1. an O vacancy near the interface of Al2SiO5 on GaN(0001), 0.8 Å into the amorphous Al2SiO5 from interface 1, the Ga face, (0001), of GaN against Al2SiO5: r2SCAN meta-GGA (remark: one site in one model; the same calculation in HSE06 missed its lab check) transition level above valence band of GaN (+1/0) 2.19 eV
2. an N vacancy near the interface of SiO2 on GaN(1-100), 1.8 Å into the GaN from interface 2, at a site bonded to 4 Ga: HSE06 hybrid DFT (remark: one site in one model; the defect moves or rebonds away from this site; a charge may be bound only by the small cell; this method missed its lab check) transition level above valence band of GaN (+3/+1) 1.11 eV, transition level below conduction band of GaN (+3/+1) 2.10 eV, transition level above valence band of amorphous SiO2 (+3/+1) 2.38 eV, transition level below conduction band of amorphous SiO2 (+3/+1) 5.09 eV
3. Ga vacancy with added 2 H near the interface of pseudomorphic Al0.25Ga0.75N on GaN(0001), 4.2 Å into the Al0.25Ga0.75N from interface 1, the Ga face, (0001), of GaN against Al0.25Ga0.75N: r2SCAN meta-GGA (remark: one site in one model; a broken-symmetry spin state; the same calculation in HSE06 missed its lab check) transition level above valence band of GaN (+1/0) 0.07 eV
4. interfacial N dangling bond backed by three Ga, with F added, in Al2O3/GaN(0001), 1.3 Å inside GaN from interface 2, Al2O3/GaN on the (000-1) N face: HISS (remark: one site in one model; a lower structure may be missing; the passivant doesn't stay bonded at the defect; the defect moves or rebonds away from this site; its depth differs with its charge; the same calculation in HSE06 missed its lab check) transition level above valence band of GaN (-1/-2) 2.49 eV